Computed values

## BP [P63/mmc], sheet, 3-layer slab
DFT-LDA results
remark: doubtful: the gap is so narrow that the bands may be crossed or inverted
calculated band gap: 0.03 eV
lab value: bulk BP (adamantine, F-43m): band gap = 2.0 eV (300 K)

## pyrite-type ZnSe2 [Pa-3]
PBE+D3(BJ) results
calculated band gap: 0.75 eV